{"formula": "gas-phase reaction GaH2(NCO) → GaH2 + NCO", "xc": "ωB97M-V//PBE0-D3(BJ)", "remark": "not checked against measurements", "BDE at 298 K [kJ/mol]": 439.8, "Gibbs free energy of reaction at 298 K and 1 bar [kJ/mol]": 396, "Gibbs free energy of reaction at 500 K and 1 bar [kJ/mol]": 365, "Gibbs free energy of reaction at 700 K and 1 bar [kJ/mol]": 335}
{"formula": "gas-phase reaction SiCl3(NHtBu) → SiCl3 + NHtBu", "xc": "ωB97M(2)//PBE0-D3(BJ)", "remark": "not checked against measurements", "BDE at 298 K [kJ/mol]": 445.1}
{"formula": "gas-phase reaction MoCl4(NMe2) → MoCl3(NMe2) + Cl", "xc": "r²SCAN-D4//PBE0-D3(BJ)", "BDE at 298 K [kJ/mol]": 252.3}
{"formula": "gas-phase reaction Mg(acac)2(CO) → Mg(acac)2 + CO", "case": "acac: acetylacetonato", "xc": "PBE0-D3(BJ)", "remark": "not checked against measurements; a ligand is only loosely held", "BDE at 298 K [kJ/mol]": 9.4, "ΔS of reaction at T = 298 K and p = 1 bar [J/(mol K)]": 110}
{"formula": "gas-phase reaction GaMe(NMe2)2 → Ga(NMe2)2 + Me", "xc": "PBE0-D3(BJ)", "remark": "not checked against measurements", "BDE at 298 K [kJ/mol]": 312.0, "ΔS of reaction at T = 298 K and p = 1 bar [J/(mol K)]": 152}
{"formula": "gas-phase reaction GeMe3(nBu) → GeMe3 + nBu", "xc": "ωB97M(2)//PBE0-D3(BJ)", "BDE at 298 K [kJ/mol]": 331.7}
{"formula": "gas-phase reaction P(nPr)3 → P(nPr)2 + nPr", "xc": "CCSD(T)//PBE0-D3(BJ)", "BDE at 298 K [kJ/mol]": 298.2}
{"formula": "the gas-phase reaction AlMe2(SH) → AlMe2 + SH", "xc": "ωB97M-V//PBE0-D3(BJ)", "remark": "not checked against measurements", "BDE at 298 K [kJ/mol]": 418.6, "Gibbs free energy of reaction at 298 K and 1 bar [kJ/mol]": 376, "Gibbs free energy of reaction at 500 K and 1 bar [kJ/mol]": 347, "Gibbs free energy of reaction at 700 K and 1 bar [kJ/mol]": 318}
{"formula": "the gas-phase reaction AlMe2(OCH2CF3) → AlMe2 + OCH2CF3", "xc": "ωB97M-V//PBE0-D3(BJ)", "remark": "not checked against measurements", "BDE at 298 K [kJ/mol]": 510.1, "Gibbs free energy of reaction at 298 K and 1 bar [kJ/mol]": 459, "Gibbs free energy of reaction at 500 K and 1 bar [kJ/mol]": 421, "Gibbs free energy of reaction at 700 K and 1 bar [kJ/mol]": 383}
{"formula": "gas-phase reaction CI → C + I", "xc": "CCSD(T)//PBE0-D3(BJ)", "BDE at 298 K [kJ/mol]": 262.0}
{"formula": "gas-phase reaction Si3H8 → SiH2(SiH3) + SiH3", "xc": "PBE0-D3(BJ)", "BDE at 298 K [kJ/mol]": 305.3, "ΔS of reaction at T = 298 K and p = 1 bar [J/(mol K)]": 166}
{"formula": "gas-phase reaction IrCp(CO)(NMe3) → IrCp(NMe3) + CO", "xc": "ωB97M-V//PBE0-D3(BJ)", "remark": "not checked against measurements; a species has a lower, rearranged form", "BDE at 298 K [kJ/mol]": 262.6, "Gibbs free energy of reaction at 298 K and 1 bar [kJ/mol]": 210, "Gibbs free energy of reaction at 500 K and 1 bar [kJ/mol]": 175, "Gibbs free energy of reaction at 700 K and 1 bar [kJ/mol]": 139}